Computed values

RuPtCuAl6 (P4mm) was studied in PBEsol+DMFT, where its largest long-lived d-shell local moment in the paramagnetic state equals 0.078 Bohr magnetons, its largest instantaneous d-shell magnetic moment equals 1.350 Bohr magnetons and its quasiparticle mass enhancement equals 1.026.
Within PBEsol+DMFT, Pt6 V1 Zr1 (#123) is found to have a largest long-lived d-shell local moment in the paramagnetic state of 1.558 Bohr magnetons and a largest instantaneous d-shell magnetic moment of 2.289 Bohr magnetons.